Simulation summary

compound & symmetry & case & theory & result & experiment \\
\hline
trichromium silicide & #223 & Ga replacing Si ($\mathrm{Ga_{Si}}$), 1 in 8 & DFT-PBEsol & average DOS within approximately ±0.4 eV of the Fermi level 0.674 states/eV per atom & - \\
B4 Ti1 Zr1 & #71 & - & DFT-PBE & mean separation ⟨d⟩ between zirconium and its 12 closest neighbors 2.478 Å & - \\
rutile-type iridium oxide (1 0 0) & - & 11.4 Å film & DFT-PBEsol & work function φ 6.20 eV & - \\
NiPt & R-3m & (10-10) surface, 3.9 Å film & DFT-PBE & surface energy γ 1.86 J m⁻² & - \\
Cd2HgSTe2 & P3m1 & Br substituting for Te (next to 1 Cd and 3 Hg), 1 in 8 & DFT-r2SCAN & lattice constant a 4.487 Å; c-axis length 11.12 Å; average of the 4 shortest interatomic distances from the doping site 2.998 Å; ΔV/V (per-atom volumes) 1.130 % & - \\
Pt1 Rh1 (1 1 0) & #123 & 9.6 Å film & revPBE & average DOS within approximately ±0.2 eV of the Fermi level 1.885 states/eV per atom & - \\
Cr1 Na1 Se2 (11-20) & #166 & 7.6 Å film & DFT-PBE & maximum site-projected spin moment 2.876 μ_B & - \\
Ge1 N4 Si1 Sn1 & #11 & - & MACE-MPA-0+D3(BJ) (machine-learned potential) & bulk modulus K 169 GPa & - \\
Ba2 Cu1 Hg1 O4 & #123 & Bi replacing Hg ($\mathrm{Bi_{Hg}}$), 1 in 4 & DFT (LDA) & lattice constant a 3.801 Å; c-axis length 9.371 Å; average of the 2 shortest interatomic distances from the doping site 2.066 Å; ΔV/V (per-atom volumes) -0.580 % & - \\
Nb1 Pt2 Si3 & #26 & Ti replacing Nb ($\mathrm{Ti_{Nb}}$), 1 in 4 & SevenNet-l3i5 (machine-learned potential) & substitution energy E$_{sub}$ -0.28 eV & - \\
Al1 B1 N2 (11-20) & #156 & 4.3 Å film & HSE06@PBE & calculated band-gap energy 3.19 eV & - \\
protactinium tetrabromide & #141 & - & PBEsol0 & maximum site-projected spin moment 0.940 μ_B & - \\
N4 Nb1 Zr3 & #139 & neutral Zr-site vacancy ($\mathrm{V_{Zr}}$) (site 3 of 3), 32-atom cell, from the pure elements & PET-OMat-S (machine-learned potential) & E$_{form}$ 2.77 eV & - \\
cubic perovskite potassium magnesium fluoride & - & neutral interstitial Li ($\mathrm{Li_{i}}$), 40-atom cell, from the pure elements & SevenNet-l3i5 (machine-learned potential) & E$_{form}$ 0.51 eV & - \\
wurtzite gallium antimonide (10-10) & - & 7.5 Å film & PBE+D3(BJ) & EA 3.99 eV & GaSb (zinc blende, F-43m): electron affinity = 4.06 eV \\
Nb1 P2 Ta1 & #44 & - & PET-OMat-S (machine-learned potential) & mean atomic volume 16.1 Å3/atom & - \\